- lithium zinc germanide Li₂ZnGe [F4̄3m]: r2SCANh formation energy -0.38 eV per atom
- cubic perovskite RbMnF₃: BLYP formation energy -2.69 eV per atom